beryllium and zirconium co-doped zinc blende AlN, 12.5 at.% Be and 12.5 at.% Zr on the cation sublattice (relaxed lattice parameters and positions (zero stress), one Al36Be6Zr6N48 SQS, no configurational averaging) was studied in HSE06 on r2SCAN+rVV10 geometries (remark: not checked against measurements), where its ΔE relative to wurtzite equals 51.5 meV per formula unit.
Within r²SCAN, layered hexagonal (held flat) AlN with Ga on 12.5% of the cation sites and La on 12.5% of the cation sites (stress-free, one quasi-random Al36Ga6La6N48 cell) (remark: not checked against measurements) is found to have a ΔE relative to wurtzite of 314.8 meV per formula unit.
Within PBEsol, planar-constrained hexagonal h-AlN with 16.7% of the cations replaced by Ga and 16.7% by Y (relaxed lattice parameters and positions (zero stress), one Al32Ga8Y8N48 SQS, no configurational averaging) (remark: not checked against measurements) is found to have a ΔE relative to wurtzite of 220.0 meV per formula unit.
Within r2SCAN+rVV10, magnesium and tungsten co-doped zinc blende AlN, 6.25 at.% Mg and 2.08 at.% W on the cation sublattice (relaxed lattice parameters and positions (zero stress), one Al44Mg3WN48 SQS, no configurational averaging) (remark: not checked against measurements) is found to have a ΔE relative to wurtzite of 40.2 meV per formula unit.
planar-constrained hexagonal h-AlN with 16.7% of the cations replaced by Be and 16.7% by Si (relaxed lattice parameters and positions (zero stress), one Al32Be8Si8N48 SQS, no configurational averaging) was studied in HSE06 on r2SCAN+rVV10 geometries (remark: not checked against measurements), where its ΔE relative to wurtzite equals 302.9 meV per formula unit.
Y-doped rocksalt AlN with 16.7% of the cation sites substituted (relaxed lattice parameters and positions (zero stress), one Al40Y8N48 SQS, no configurational averaging) was studied in r2SCAN+rVV10 (remark: this method missed its lab check), where its ΔE relative to wurtzite equals 326.5 meV per formula unit.
vacancy-compensated Ga-doped zinc-blende ZnO (Ga on 12.5% and vacancies on 6.25% of cation sites) (relaxed lattice parameters and positions (zero stress), one Zn39Ga6O48 SQS, no configurational averaging) was studied in PBEsol (remark: not checked against measurements), where its ΔE relative to wurtzite equals 22.8 meV per formula unit.
Within HSE06 on r2SCAN+rVV10 geometries, Ca-doped rocksalt ZnS with 33.3% of the cation sites substituted (relaxed lattice parameters and positions (zero stress), one Zn32Ca16S48 SQS, no configurational averaging) (remark: the same calculation in r2SCAN+rVV10 missed its lab check) is found to have a ΔE relative to wurtzite of 198.9 meV per formula unit.
NaCl-type GaN with 4.17% Li and 4.17% Ta substitution on the cation sublattice (relaxed lattice parameters and positions (zero stress), one Ga44Li2Ta2N48 SQS, no configurational averaging) was studied in r2SCAN+rVV10 (remark: this method missed its lab check), where its ΔE relative to wurtzite equals 736.8 meV per formula unit.
Within r²SCAN, zinc blende ZnO with Co on 16.7% of the cation sites (stress-free, one quasi-random Zn40Co8O48 cell) (remark: not checked against measurements; a structure has almost no gap, so the k-mesh may be too coarse; an electronic state is unsure) is found to have a ΔE relative to wurtzite of 15.8 meV per formula unit.
Within HSE06 on r2SCAN+rVV10 geometries, beryllium and germanium co-doped zinc blende AlN, 25 at.% Be and 25 at.% Ge on the cation sublattice (relaxed lattice parameters and positions (zero stress), one Al24Be12Ge12N48 SQS, no configurational averaging) (remark: not checked against measurements) is found to have a ΔE relative to wurtzite of 19.2 meV per formula unit.
NaCl-type GaN with 33.3% Ca and 16.7% Nb substitution on the cation sublattice (relaxed lattice parameters and positions (zero stress), one Ga24Ca16Nb8N48 SQS, no configurational averaging) was studied in r2SCAN+rVV10 (remark: this method missed its lab check), where its ΔE relative to wurtzite equals 105.9 meV per formula unit.
Within LDA, zinc blende BeO with Zn on 41.7% of the cation sites (stress-free, one quasi-random Be28Zn20O48 cell) (remark: not checked against measurements) is found to have a ΔE relative to wurtzite of -17.4 meV per formula unit.